r2SCAN0 predicts that LiCrS2 in P-3m1 (on the lattice of LiCrSe2) has a computed bandgap of 3.18 eV. PBEsol+DMFT gives FeIrLaSi2 in F222 (ordered, space group F222) a largest lasting magnetic moment of any d shell in the paramagnetic regime of 0.223 Bohr magnetons, a maximum equal-time d-shell moment of 1.707 Bohr magnetons and a ratio of the quasiparticle effective mass to the band mass of 1.196.